Calculated properties

Measurements on TaGeSi (P6222) find a resistivity of 60 μΩ cm (298 K). According to r2SCAN, TaGeSi in No. 15 has a room-temperature resistivity of 31 micro-ohm cm.

Experimentally, Ag2ZnSiS4 (Pc) has a band gap of 3.28 eV (monoclinic, direct). According to r2SCAN, Ag2ZnSiS4 in Pc has a computed band gap of 2.2 eV.

According to vdW-DF-cx, MgCdO2 in No. 166 has a formation energy of -2.1 eV/atom.

At the vdW-DF3-opt2 level, Ba2Sr2AsBiO in No. 44 shows a directionally averaged hole effective mass (harmonic mean) of 0.246 m0, a polycrystalline shear modulus in the Voigt-Reuss-Hill approximation of 21.89 GPa, a Young's modulus (Voigt–Reuss–Hill average) of 55.24 GPa, a largest normal-mode wavenumber at the simulation cell's Brillouin-zone center of 305.4 cm-1, a Poisson's ratio (Hill) of 0.262 and a longitudinal wave velocity of the polycrystalline aggregate of 3.512 km s⁻¹.

At the r2SCAN+D3(BJ) level, Tl2Ga2Se3Te in R3m (+1.6% biaxial strain in the (0001) plane) shows a computed smallest direct gap of 0.357 eV.

At the r2SCAN level, FrLiZnPo2 in No. 119 shows a length of lattice vector a of 4.627 Å, a unit-cell edge length c of 16.28 Å, a crystallographic density Dx of 6.798 g cm⁻³, a mean NN distance of 3.081 Å and an average bond length from Zn to its 4 closest atoms of 2.831 Å.

According to HSEsol, AlCu in No. 191 (-1.2% uniaxial strain along [1-100]) has a near-Fermi-level density of states (DOS, window half-width ≈ 0.2 eV) of 0.248 states/eV per atom, a strain energy Es of 0.394 meV/atom and a tension-positive uniaxial stress of -1.459 GPa.

According to PBEsol+SOC, Ba4FeCoO6 in No. 12 has a total magnetic moment per atom of 0.4 μB/atom.

At the PBEsol level, CaPbN2 in I-42d (remark: without LO-TO splitting) shows a maximum zone-center phonon frequency (no LO-TO splitting) of 537 cm-1.

At the r2SCAN level, Mg2Cd2Hg2TeS5 in No. 5 (+1.5% uniaxial strain along [010]) (remark: without LO-TO splitting) shows a maximum zone-center phonon frequency (no LO-TO splitting) of 339 cm-1.

At the HSE06 level, ZrGeO4 in No. 65 (-1.5% uniaxial strain along [100]) shows a computed band gap of 3.1 eV.

According to MACE-MPA-0+D3(BJ) (machine-learned potential), As4Se3 in No. 166 (at 1.5 GPa) (remark: without LO-TO splitting) has a maximum zone-center phonon frequency (no LO-TO splitting) of 248 cm-1.

According to PET-OMAD-S (machine-learned potential), Al2B4N5Sb in No. 146 has a C44 of 80.95 GPa, a Poisson's ratio (Hill) of 0.240, a longitudinal wave velocity of the polycrystalline aggregate of 9.003 km s⁻¹, a transverse sound velocity vt of the polycrystalline aggregate of 5.263 km s⁻¹ and a Debye temperature from elastic constants of 814.0 K.

At the TM level, AuAg2Zn in No. 119 shows a formation energy of -0.1 eV/atom.

At the r2SCAN level, MoAl in No. 65 shows a transverse sound velocity vt of the polycrystalline aggregate of 3.634 km s⁻¹ and a Debye temperature from elastic constants of 488.6 K.

According to N12, Pb5SnTe6 in No. 12 has a directionally averaged hole effective mass (harmonic mean) of 0.118 m0.